{"formula": "bismuth molybdenum oxide (Bi2Mo3O12)", "sg": "C2/c, #15", "xc": "r²SCAN+SOC", "magnitude of the valence-band spin splitting [meV]": 0.00, "spin-splitting coefficient α_VB [eV Å]": 0.00, "conduction band spin-splitting energy [meV]": 0.00, "spin-splitting coefficient α_CB [eV Å]": 0.00}
{"formula": "C16H18ClNO3", "sg": "P-1", "xc": "r²SCAN+SOC", "magnitude of the valence-band spin splitting [meV]": 0.00, "spin-splitting coefficient α_VB [eV Å]": 0.00, "conduction band spin-splitting energy [meV]": 0.00, "spin-splitting coefficient α_CB [eV Å]": 0.00}
{"formula": "CSO3ClF3", "sg": "P21/c", "xc": "r²SCAN+SOC", "magnitude of the valence-band spin splitting [meV]": 0.00, "spin-splitting coefficient α_VB [eV Å]": 0.00, "conduction band spin-splitting energy [meV]": 0.00, "spin-splitting coefficient α_CB [eV Å]": 0.00}
{"formula": "C10H10AuCl5N2", "sg": "Ibam, #72", "xc": "r²SCAN+SOC", "magnitude of the valence-band spin splitting [meV]": 0.00, "spin-splitting coefficient α_VB [eV Å]": 0.00, "conduction band spin-splitting energy [meV]": 0.00, "spin-splitting coefficient α_CB [eV Å]": 0.00}